BeNi7C32O32 (R3) by r²SCAN+rVV10 => mass density 1.92 g/cc, energy above the lowest-energy combination of other phases 470 meV per atom, cohesive energy (E_coh) 5.84 eV/atom
Sr2ZnAsN (P21/m) by r²SCAN+rVV10 => mass density 4.91 g/cc, energy above the lowest-energy combination of other phases -59 meV per atom, cohesive energy (E_coh) 3.71 eV/atom
Th2OsI (R-3m) by r²SCAN+rVV10 => mass density 10.41 g/cc, energy above the lowest-energy combination of other phases -22 meV per atom, cohesive energy (E_coh) 6.47 eV/atom, density of states at the Fermi level 0.61 per eV per atom
rock-salt lanthanum nitride by r²SCAN => mass density 6.80 g/cc, cohesive energy (E_coh) 5.88 eV/atom [expt.: density = 6.9 g/cm³ (X-ray density), cohesive energy = 1205 kJ/mol, or 6.244 eV per atom (heats of formation)]